Calculated properties

CuPtPS2 (Cmc21), holes by r2SCAN + spin-orbit coupling (remark: The undoped crystal's own electrons and holes change the coefficient by 10 μV/K or more up to 10¹⁹ per cm³ at 300 K, up to 10¹⁹ at 600 K and up to 10²⁰ at 900 K, and the second set's often at heavier doping and lower temperature too. Those values, of which some even have their sign reversed, hang on the gap, and on giving electrons and holes the same relaxation time. r2SCAN usually makes a gap too narrow. HSE06 gives these bands a gap of 0.71 eV) → (S²σ/τ)_max at T = 300 K 3.3 ×10¹⁰ W/(m K² s), (S²σ/τ)_max at T = 600 K 9.1 ×10¹⁰ W/(m K² s), (S²σ/τ)_max at T = 900 K 19 ×10¹⁰ W/(m K² s)